Computed values

silicon-I, Te–C complex (Te(Si)–C(Si)), charge +1, spin 1/2, about C3v symmetry, nucleus: Te with 3 Si at 2.58 Å, part of the defect, 2.97 Å from the atom with the most spin | r²SCAN on HSE06 geometries (remark: sensitive to the k-mesh; rough, as it's sensitive to the k-mesh; the isotropic part lacks core polarization; in a test radical the isotropic part was over 25% off the all-electron value) | isotropic hyperfine constant a_iso of tellurium-125 -1445 MHz | anisotropic ¹²⁵Te hyperfine constant b (A∥ = a + 2b) -37.3 MHz